Simulation summary

[r²SCAN+D3(BJ)] FO₄Rb₃ in I4/mmm, (100) facet, 4.0 Å slab (remark: doubtful: it includes the strain energy of another functional's geometry): surface energy σ = 0.36 J/m²
[HSE06] MnNi₃Se₃Te in R3m: electronic density of states near the Fermi level (within about 0.4 eV) = 0.435 states/eV per atom
[r2SCAN] Fe₃MnNiPd in Pm: electronic density of states near the Fermi level (within about 0.4 eV) = 0.656 states/eV per atom, degree of spin polarisation around E_F = -59.60 %
[r²SCAN+rVV10] TiAl3-type InPd₃, Sb_{Pd} defect (site 2 of 2), 4.17% Sb-doped (remark: doubtful: the average over energy may be far from the value at the Fermi level itself, and can even change the other way): electronic density of states near the Fermi level (within about 0.4 eV) = 0.415 states/eV per atom
[PET-MAD-S 1.6 (machine-learned potential)] paolovite (Pd₂Sn), Mg_{Sn} defect, 1 out of 8: substitutional energy = -0.44 eV
[vdW-DF-cx] H2CoSO5 in C2/c: largest local spin magnetic moment μ_spin = 2.584 μB
[PBEsol] Co₂Pu in Fd-3m, Ru_{Co} defect, 1 out of 16 (remark: doubtful): electronic density of states near the Fermi level (within about 0.4 eV) = 2.259 states/eV per atom, degree of spin polarisation around E_F = 71.16 %, total spin moment per cell = 26.18 μB, largest local spin magnetic moment μ_spin = 4.474 μB
[r2SCAN] As₃NO₂Si₄ in P1 (remark: doubtful: the cell and its end members may not have kept one structure): E_mix (ref. Si₂N₂O and Si₂As₂O, both Cmc21) = 116.0 meV/atom
[rVV10] Ga₅In₃S₄Se₄ in Pm: computed minimum direct band gap = 0.413 eV
[r2SCAN] Br₃FrRb₂ in P-3m1, neutral V_{Br} defect (next to 3 Fr and 3 Rb), 24-atom supercell: total spin moment per cell = 1 μB, largest local spin magnetic moment μ_spin = 0.029 μB
[vdW-DF-C09] InS₂Se₂Ta₂ in Cm: electronic density of states near the Fermi level (within about 0.4 eV) = 0.394 states/eV per atom
[PBEsol] O₈Sr₃V₂ in C2 (remark: without LO-TO splitting): highest Γ-point phonon frequency = 886 cm^-1